{"formula": "Cs₂Al₄O₇", "sg": "P1̄", "xc": "r2SCAN", "atomic volume [Å³/atom]": 16}
{"formula": "Na2PtS3", "sg": "C2/m", "xc": "PBE", "atomic volume [Å³/atom]": 20}